Simulation summary

monoclinic Cu4In3ScO8 (No. 12) by GGA-PBEsol → density 5.960 g/cm³, mean distance to the nearest neighbour 1.908 Å, lattice constant a 11.65 Å, lattice constant b 3.282 Å, lattice constant c 11.40 Å, β of the conventional cell 99.54 °
tetragonal Ba4CaCr5O15 (No. 83) by PBE+U → energy of formation -2.5 eV/atom